Q: What does HSE12 give for RhSn2 in Cmce (-1% biaxial strain in the (010) plane)?
A: The density of states within about 0.4 eV of the Fermi energy is 0.261 states/eV per atom, the E_strain is 2.978 meV per atom and the ⟨σ∥⟩ (tension positive) is -2.291 GPa.

Q: What does GGA-PBEsol give for GaInSe₃ in P6₃/mmc?
A: The cell volume per atom is 25 Å³ per atom.

Task: estimate the vdW-DF-C09 result for Sn₄PdRhBa₂ in Amm2 ((100) in-plane biaxial strain of -3%) (remark: doubtful: the k-mesh, or the interpolation on it, may be too coarse).
Answer: density of states within about 0.2 eV of the Fermi energy 0.453 states/eV per atom

Task: estimate the GGA-PBEsol result for WMoTa₂N₂ in P2₁/m.
Answer: density of states within about 0.4 eV of the Fermi energy 0.270 states/eV per atom

Q: What does LDA give for WNi4 in I4/m?
A: The density of states within about 0.2 eV of the Fermi energy is 0.917 states/eV per atom.

Task: estimate the r²SCAN+D3(BJ) result for TiS2O6 in P-3m1.
Answer: density 2.877 g cm⁻³, mean NN distance 1.565 Å, lattice parameter a 5.135 Å and avg. NN distance at the Ti site (6 neighbors) 1.935 Å

Q: What does M06-SX give for Ni3AuSn2 in P6/mmm (P6/mmm order with 67% unlike pairs)?
A: The computed band gap is 0.0 eV.

Task: estimate the GGA-PBEsol result for Ba3V2O6 in I4/mmm.
Answer: E_f -2.6 eV atom⁻¹

Q: What does HSE12 give for In₈As₇Sb in P-4m2?
A: The electron effective mass is 0.03 m_e.

Q: What does MS0 give for GaAlBP3 in Cm (on the lattice of GaAlBAs3)?
A: The orientationally averaged effective hole mass (harmonic average) is 0.290 m_e.

Task: estimate the r²SCAN result for Ga₂Ho in Fd-3m (at the lattice parameters of HoAl₂) (remark: doubtful: the cells may be in different spin or electronic states, so their differences needn't come from the stated change).
Answer: density of states within about 0.2 eV of the Fermi energy 5.503 states/eV per atom, spin polarization near EF -90.41 % and maximum site-projected spin moment 3.614 Bohr magnetons
When unstrained Ga2Ho (P6/mmm) is measured, the ordered moment is 9.5 μB (for Ho, 4.2 K).

Task: estimate the GAM result for TaIrGe in P-42m.
Answer: density of states within about 0.4 eV of the Fermi energy 0.270 states/eV per atom

Task: estimate the PET-OMAD-S+D3(BJ) (machine-learned potential) result for Al₇As₅Sb₂ in R3m (remark: without LO-TO splitting).
Answer: highest phonon wavenumber at q = 0 (without LO–TO splitting) 381 cm⁻¹

Task: estimate the GGA-PBEsol result for Pd₅Pt₂Fe₃ in P4/mmm.
Answer: cell volume per atom 14 Å³ per atom

Q: What does GGA-PBEsol give for AlGa₅N₃As₃ in P3m1?
A: The cell volume per atom is 16 Å³ per atom.

Task: estimate the PBEsol+U result for PtTbC₂ in Amm2.
Answer: total magnetic moment per atom 1.5 Bohr magnetons per atom

Task: estimate the SevenNet-l3i5 (machine-learned potential) result for NbAlPb₂O₆ in Fm-3m.
Answer: G_VRH 78.25 GPa, VRH Young's modulus 203.4 GPa, C11 253.2 GPa, C12 127.0 GPa, C44 90.38 GPa and ν_VRH 0.299

Task: estimate the GGA-PBEsol result for InHg₂NaS₄ in Cm.
Answer: energy at which optical absorption first reaches 10 per micrometre 1.917 eV, power reflection coefficient at 589 nm 23.28 %, 589 nm refractive index 2.743, k (589 nm) 0.539, 193 nm refractive index 2.153 and k (193 nm) 1.560

Q: What does GGA-PBEsol give for NiErSb in F-43m (at the lattice parameters of ErNiBi)?
A: The C12 is 28.79 GPa, the C44 is 34.90 GPa, the maximum site-projected spin moment is 2.634 Bohr magnetons, the ν_VRH is 0.238, the polycrystalline longitudinal sound velocity is 3.753 km/s and the aggregate shear-wave velocity VS is 2.200 km/s.

Q: What does LDA give for WSrBa₂O₆ in C2/m ((010) in-plane biaxial strain of +0.75%)?
A: The E_strain is 1.188 meV per atom and the ⟨σ∥⟩ (tension positive) is 1.646 GPa.

Task: estimate the r²SCAN+D3(BJ) result for SnCdK₂Cl₆ in R3 (at the lattice parameters of K₂CdSnBr₆) (remark: doubtful).
Answer: electron effective mass 0.50 m_e

Task: estimate the GGA-PBEsol result for Hf₂K₂O₅ in C2/m.
Answer: energy at which optical absorption first reaches 10 per micrometre 5.288 eV, power reflection coefficient at 589 nm 8.721 %, 589 nm refractive index 1.838, k (589 nm) 0.000 and 193 nm refractive index 2.460

Task: estimate the LDA result for L10 PtCo in P4/mmm ((001) in-plane biaxial strain of -0.75%) (remark: doubtful).
Answer: E_strain 2.016 meV per atom

Task: estimate the HSE result for HgSn₂Pb₃S₆ in C2/m.
Answer: softest optical mode frequency at q = 0 (negative if unstable) -57.21 cm⁻¹